Task: estimate the DFT (PBE) result for AuCu2 in P-3m1.
Answer: enthalpy of formation 0.0 eV per atom

Task: estimate the DFT (PBE) result for the Vac_Si⁰ defect (site 1 of 2) in orthorhombic ordered Ge₀.₂₅Si₀.₇₅O₂ in Cmmm (24-atom cell) (remark: doubtful: the moment doesn't fit the electron count, so bands are partly filled on this k-mesh).
Answer: net spin magnetisation per cell 3.656 μ_B and maximum local spin moment 0.434 μ_B

Q: What does r2SCAN+rVV10 give for the Oᵢ⁰ defect in tetragonal ZrSi₅N₈ in I4̄ (28-atom cell)?
A: The calculated largest Eg near the Fermi energy is 3.632 eV and the calculated energy gap between occupied and unoccupied states is 3.632 eV.

Task: estimate the DFT (PBEsol) result for a (101)-oriented surface of argutite (GeO₂) (9.7 Å film).
Answer: γ_surf 1.7 J/m2

Task: estimate the WC result for the Zn_Ga defect (site 2 of 2) in trigonal YGa₂N₃ in P3m1 (1 in 8).
Answer: net spin magnetisation per cell 0.984 μ_B and maximum local spin moment 0.195 μ_B

Task: estimate the DFT (PBE) result for a (110)-oriented surface of orthorhombic TiMoSi₄ in F222 (6.1 Å film).
Answer: γ_surf 2.3 J/m2

Q: What does PBE+D3(BJ) give for the Al_In⁰ defect in tetragonal ordered In₀.₅Al₀.₅N in I4̄2d (32-atom cell, from the pure elements) (remark: doubtful: it includes the strain energy of another functional's geometry)?
A: The defect formation energy is -2.6 eV.

Q: What does r2SCAN meta-GGA give for the Hg_Al defect (site 2 of 2) in alpha-Li₃AlH₆ (1 in 4)?
A: The a-axis lattice constant is 8.104 Å, the unit-cell parameter c is 9.387 Å, the doped-site bond distance d_avg, averaged over the 6 nearest neighbours is 1.917 Å and the ΔV/V (per-atom volumes) is 3.795 %.

Q: What does DFT (PBEsol) give for a thin (010)-oriented layer of TiGe₂ (about 11 Å thick, with Si for the outermost Ge)?
A: The D(E) averaged from about 0.2 eV below to about 0.2 eV above EF is 0.537 states/eV per atom.

Q: What does DFT (PBE) give for LiSbTi2O6 in R3?
A: The highest zone-center phonon frequency of the computed cell is 781.8 cm⁻¹.

Task: estimate the DFT (PBE) result for cubic ordered AlAs₀.₇₅P₀.₂₅ in P4̄3m.
Answer: electron band mass 0.31 m_0

Task: estimate the DFT-LDA result for a (110)-oriented surface of InSb (6.8 Å film).
Answer: γ_surf 0.5 J/m2

Q: What does SevenNet-0 (machine-learned potential) give for monoclinic MnFeGaAs in P2₁?
A: The average volume per atom is 13 Å3/atom.

Task: estimate the DFT (PBEsol) result for a sheet of Sn2ZrPtS4Se4.
Answer: electron band mass 0.39 m_0

Q: What does DFT (PBEsol) give for orthorhombic ordered InBr₀.₅I₀.₅ in Amm2?
A: The harmonic mean of the directional hole effective masses is 0.212 m_0, the G_Hill is 9.58 GPa, the modulus of elasticity (Hill average) is 25.04 GPa, the isotropic Poisson ratio (VRH) is 0.307 and the aggregate compressional wave velocity VP is 2.478 km s⁻¹.

Task: estimate the DFT (PBE) result for a neutral Ga-on-Cu antisite in CuGaI4 in I-4 (30-atom cell, from the pure elements) (remark: doubtful: it includes the strain energy of another functional's geometry).
Answer: defect formation energy 0.5 eV